First-principles data

| formula | symmetry | method | result |
|---|---|---|---|
| Eu2Pt2O7 pyrochlore | - | r2SCAN meta-GGA | plasma frequency 0.70 eV; rms Fermi velocity 0.76 ×10⁵ m/s; resistivity times mean free path 101 ×10⁻¹⁶ Ω m²; spin polarisation of current 98 % |
| LuAu4 | I4/m | r2SCAN meta-GGA | plasma frequency 5.14 eV; rms Fermi velocity 8.26 ×10⁵ m/s; resistivity times mean free path 16.6 ×10⁻¹⁶ Ω m²; lowest plasma frequency 5.06 eV; highest plasma frequency 5.18 eV; resistivity times mean free path along best axis 16.0 ×10⁻¹⁶ Ω m² |
| ScMg3Pt12 | P4/mmm | r2SCAN meta-GGA | plasma frequency 5.26 eV; rms Fermi velocity 4.38 ×10⁵ m/s; resistivity times mean free path 8.68 ×10⁻¹⁶ Ω m²; lowest plasma frequency 4.50 eV; highest plasma frequency 5.60 eV; resistivity times mean free path along best axis 7.69 ×10⁻¹⁶ Ω m² |
| La2ScAg | P4mm | r2SCAN meta-GGA | plasma frequency 2.72 eV; rms Fermi velocity 3.03 ×10⁵ m/s; resistivity times mean free path 21.5 ×10⁻¹⁶ Ω m²; lowest plasma frequency 1.02 eV; highest plasma frequency 3.26 eV; resistivity times mean free path along best axis 15.3 ×10⁻¹⁶ Ω m² |
| MgNi2PdN | P4/mmm | r2SCAN meta-GGA | plasma frequency 3.73 eV; rms Fermi velocity 3.37 ×10⁵ m/s; resistivity times mean free path 12.8 ×10⁻¹⁶ Ω m²; lowest plasma frequency 2.79 eV; highest plasma frequency 4.12 eV; resistivity times mean free path along best axis 10.2 ×10⁻¹⁶ Ω m² |
| Ni5SiSb | P4/mmm | r2SCAN meta-GGA | plasma frequency 3.80 eV; rms Fermi velocity 3.84 ×10⁵ m/s; resistivity times mean free path 14.0 ×10⁻¹⁶ Ω m²; lowest plasma frequency 3.77 eV; highest plasma frequency 3.81 eV; resistivity times mean free path along best axis 14.0 ×10⁻¹⁶ Ω m² |
| LaYSi | I4/mmm | r2SCAN meta-GGA | plasma frequency 2.18 eV; rms Fermi velocity 2.84 ×10⁵ m/s; resistivity times mean free path 31.0 ×10⁻¹⁶ Ω m²; lowest plasma frequency 1.22 eV; highest plasma frequency 2.53 eV; resistivity times mean free path along best axis 23.1 ×10⁻¹⁶ Ω m² |
| MgIrGa3 | P2_1/m | r2SCAN meta-GGA | plasma frequency 4.26 eV; rms Fermi velocity 6.69 ×10⁵ m/s; resistivity times mean free path 19.3 ×10⁻¹⁶ Ω m²; lowest plasma frequency 3.49 eV; highest plasma frequency 4.77 eV; resistivity times mean free path along best axis 15.2 ×10⁻¹⁶ Ω m² |
| Sc6CoAl3 | P2_1/m | r2SCAN meta-GGA | plasma frequency 1.71 eV; rms Fermi velocity 1.86 ×10⁵ m/s; resistivity times mean free path 34.2 ×10⁻¹⁶ Ω m²; lowest plasma frequency 1.32 eV; highest plasma frequency 2.12 eV; resistivity times mean free path along best axis 23.7 ×10⁻¹⁶ Ω m² |
| Hf2Co3Zn | R-3m | r2SCAN meta-GGA | plasma frequency 3.61 eV; rms Fermi velocity 3.03 ×10⁵ m/s; resistivity times mean free path 13.2 ×10⁻¹⁶ Ω m²; lowest plasma frequency 3.47 eV; highest plasma frequency 3.86 eV; resistivity times mean free path along best axis 11.7 ×10⁻¹⁶ Ω m² |
| La3Pd4Si4 | Immm | r2SCAN meta-GGA | plasma frequency 3.47 eV; rms Fermi velocity 3.70 ×10⁵ m/s; resistivity times mean free path 17.0 ×10⁻¹⁶ Ω m²; lowest plasma frequency 2.70 eV; highest plasma frequency 3.96 eV; resistivity times mean free path along best axis 12.9 ×10⁻¹⁶ Ω m² |
| MgInGa2 | Pmmn | r2SCAN meta-GGA | plasma frequency 8.43 eV; rms Fermi velocity 12.0 ×10⁵ m/s; resistivity times mean free path 8.77 ×10⁻¹⁶ Ω m²; lowest plasma frequency 7.75 eV; highest plasma frequency 9.02 eV; resistivity times mean free path along best axis 8.01 ×10⁻¹⁶ Ω m² |
| Y2CoNiZn | Imm2 | r2SCAN meta-GGA | plasma frequency 2.94 eV; rms Fermi velocity 3.30 ×10⁵ m/s; resistivity times mean free path 20.9 ×10⁻¹⁶ Ω m²; lowest plasma frequency 2.37 eV; highest plasma frequency 3.81 eV; resistivity times mean free path along best axis 14.0 ×10⁻¹⁶ Ω m² |
| La2IrPd3Sb4 | P-4m2 | r2SCAN meta-GGA | plasma frequency 3.46 eV; rms Fermi velocity 4.82 ×10⁵ m/s; resistivity times mean free path 21.5 ×10⁻¹⁶ Ω m²; lowest plasma frequency 2.72 eV; highest plasma frequency 3.78 eV; resistivity times mean free path along best axis 17.9 ×10⁻¹⁶ Ω m² |
| HfZr2Ga | P4/mmm | r2SCAN meta-GGA | plasma frequency 4.05 eV; rms Fermi velocity 4.31 ×10⁵ m/s; resistivity times mean free path 13.2 ×10⁻¹⁶ Ω m²; lowest plasma frequency 3.87 eV; highest plasma frequency 4.13 eV; resistivity times mean free path along best axis 12.8 ×10⁻¹⁶ Ω m² |
| MgZnBi | C2/m | r2SCAN+rVV10 | plasma frequency 3.25 eV; rms Fermi velocity 7.11 ×10⁵ m/s; resistivity times mean free path 35.8 ×10⁻¹⁶ Ω m²; lowest plasma frequency 2.62 eV; highest plasma frequency 3.94 eV; resistivity times mean free path along best axis 25.9 ×10⁻¹⁶ Ω m² |